First-principles data

We ran HSE06 on NaAgPa2N4 in P-3m1, trigonal and found that its computed minimum direct energy gap is 3.08 eV, its computed energy gap including spin-orbit interaction is 2.70 eV, its ρ is 8.30 g/cm3 and its decomposition energy ΔEd (compound minus competing phases) is 90 meV atom⁻¹.